{"formula": "ordered GaP₀.₅As₀.₅", "sg": "Pmc2₁", "xc": "PET-OMat-S (machine-learned potential)", "average volume per atom [Å3/atom]": 22.3}
{"formula": "CV₂", "sg": "P3̄m1", "case": "-2.4% uniaxial strain along [11-20]", "xc": "rVV10", "remark": "doubtful", "Fermi velocity averaged over the Fermi surface [10⁵ m/s]": 2.104}
{"formula": "ordered Sr₀.₅Ca₀.₅BiO₃", "sg": "R3", "xc": "r2SCAN meta-GGA", "ΔH_f [eV per atom]": -2.01}
{"formula": "Sr₄NiPtCu₂P₄", "sg": "Imm2", "case": "+2% biaxial strain in the (001) plane, other dimensions held", "xc": "DFT (PBEsol)", "lowest optical-branch frequency at the BZ center (negative for an imaginary mode) [cm^-1]": 71.79}
{"formula": "WRh₃ intermetallic", "sg": "I4/mmm", "case": "at 5 GPa", "xc": "HSE06 hybrid DFT", "lowest optical-branch frequency at the BZ center (negative for an imaginary mode) [cm^-1]": 118.0}
{"formula": "potassium mercury chloride K₂HgCl₄", "sg": "C2/m", "xc": "r2SCAN meta-GGA", "remark": "doubtful", "harmonic mean of the directional hole effective masses [m_e]": 1.499}
{"formula": "ordered W₀.₂₅Mo₀.₇₅Se₁.₇₅Te₀.₂₅", "sg": "P3m1", "case": "at 4.5 GPa", "xc": "r2SCAN+D3(BJ)", "lattice parameter a [Å]": 3.281, "lattice parameter c [Å]": 25.14, "crystallographic density D_x [g/cm^3]": 8.165, "average nearest-neighbour interatomic distance [Å]": 2.526, "average of the 6 shortest interatomic distances from the W site [Å]": 2.518}
{"formula": "Sn₂As₂Te₅", "sg": "P3̄m1", "case": "-2% biaxial strain in the (0001) plane", "xc": "r2SCAN+rVV10", "strain component in the direction normal to (0001) [%]": 2.390}